First-principles data

The reaction Hf(NMe2)* + F* + HNMe2(g) → Hf(NMe2)2* + HF(g) at a top Hf atom (originally bonded to 6 F) on (-111)-oriented HfF4 surface (surface area of 1.78 nm² per cell) was studied in r²SCAN+rVV10 (remark: not checked against measurements; a state may be metastable), where its reaction energy of the ligand uptake step equals 0.94 eV.

Within HSE06-D3(BJ)//r²SCAN+rVV10, the reaction Sc(CH3COO)2* + F* + CH3COOH(g) → Sc(CH3COO)3* + HF(g) at a top Sc atom (originally bonded to 5 F) on fivefold site of ScF3(100) (surface area of 1.62 nm² per cell) (remark: not checked against measurements; a state may be metastable; includes a rearrangement of the surface) is found to have a reaction energy of the ligand uptake step of 0.33 eV.

The reaction Y* + F* + HBr(g) → YBr* + HF(g) at a top Y atom (originally bonded to 8 F) on YF3(010) (1.66 nm² cell) was studied in r²SCAN+rVV10 (remark: not checked against measurements), where its reaction energy of the ligand uptake step equals 0.07 eV.

The reaction Al(THF)* + THF(g) → Al(THF)2* at a top Al atom (originally bonded to 3 F and 3 O) on surface-fluorinated α-Al2O3(0001), 10.2 F nm⁻² (with surface reconstruction, 1.37 nm² surface cell) was studied in ωB97M-V//r²SCAN+rVV10 (remark: not checked against measurements; a state may be metastable; the surface has many rebuilt forms, and lower ones may exist), where its reaction energy of the ligand uptake step equals -0.57 eV.

The reaction Pb(OCH3)* + F* + CH3OH(g) → Pb(OCH3)2* + HF(g) at a top Pb atom (originally bonded to 7 F) on β-PbF2 (111) surface (surface area of 1.35 nm² per cell) was studied in HSE06-D3(BJ)//r²SCAN+rVV10 (remark: not checked against measurements; may include a rearrangement of the surface), where its reaction energy of the ligand uptake step equals 0.57 eV.

The reaction Al(C2H5)2* + F* + Zn(C2H5)2(g) → Al(C2H5)3* + ZnF(C2H5)(g) at a top Al atom (originally bonded to 6 F) on (01-12) surface of α-AlF3 at its hexacoordinate site (surface area of 1.92 nm² per cell) was studied in r²SCAN+rVV10 (remark: not checked against measurements; a state may be metastable), where its reaction energy of the ligand uptake step equals 2.03 eV.

Within ωB97M-V//r²SCAN+rVV10, the reaction Zr* + F* + H2(g) → ZrH* + HF(g) at the added Zr atom (originally bonded to 6 F) on β-ZrF4(100) carrying one extra ZrF4 formula unit (surface area of 1.54 nm² per cell) (remark: not checked against measurements) is found to have a reaction energy of the ligand uptake step of 2.26 eV.

Within r²SCAN+rVV10, the reaction Ti(dmae)* + Hdmae(g) → Ti(dmae)2* + H* (on O) (dmae = 2-dimethylaminoethoxide) at a top Ti atom (originally bonded to 5 O) on clean TiO2(110) (rutile) (surface area of 1.15 nm² per cell) (remark: not checked against measurements; a state may be metastable; crowded by its periodic images; sensitive to the slab's thickness) is found to have a reaction energy of the ligand uptake step of -0.48 eV.